{"compound": "hexagonal CsRbGd2Te4", "space_group": "P-6m2, no. 187", "method": "r2SCAN+rVV10", "Gd spin moment magnitude (with SOC) [Bohr magnetons]": 7.00}
{"compound": "tetragonal AlCrSbO6", "space_group": "P42nm, no. 102", "method": "r2SCAN+U", "Cr spin moment magnitude (with SOC) [Bohr magnetons]": 1.76}
{"compound": "tetragonal WPd6Ga", "space_group": "P4/mmm, no. 123", "method": "r²SCAN", "W spin moment magnitude (with SOC) [Bohr magnetons]": 0.00, "total spin magnetic moment with spin-orbit coupling [μB per formula unit]": 0.00}
{"compound": "Rb3PuNb2O8", "space_group": "P-3m1", "method": "r2SCAN+U", "Pu spin moment magnitude (with SOC) [Bohr magnetons]": 4.25}
{"compound": "triclinic CuSbO3F", "space_group": "P-1, no. 2", "method": "r2SCAN+U", "Cu spin moment magnitude (with SOC) [Bohr magnetons]": 0.71}
{"compound": "tetragonal Ta5Fe", "space_group": "P4/mmm, no. 123", "method": "r²SCAN", "Fe spin moment magnitude (with SOC) [Bohr magnetons]": 1.74}
{"compound": "trigonal K3NiNp2O9", "space_group": "P3m1, no. 156", "method": "r2SCAN+U", "Ni spin moment magnitude (with SOC) [Bohr magnetons]": 1.67}
{"compound": "Na2GdOsO6", "space_group": "C2/m", "method": "r²SCAN", "Gd spin moment magnitude (with SOC) [Bohr magnetons]": 6.80, "Os spin moment magnitude (with SOC) [Bohr magnetons]": 0.27}